Calculated properties

crystal, system, method, remark, initial-state O 1s core-level shift (CLS) from the mean O binding energy in the defect-free film [eV], initial-state O 1s core-level binding energy shift relative to the same atom in the defect-free structure [eV]
"a-InGaZnO4 (low density, 4.75 g/cc)", "O atom (bonded to 2 In and 1 Ga; 3.69 Å from the defect) at interstitial H (charge +1; as a hydroxyl; nearest metals In at 2.6 Å, In at 2.6 Å, Zn at 3.7 Å, Zn at 3.7 Å and Zn at 3.8 Å)", r²SCAN, "not checked against measurements; a learned potential made the glass; without the cell's charged background, about 0.2 eV higher per unit of positive charge; with the core hole its sign may differ", 0.66, 0.20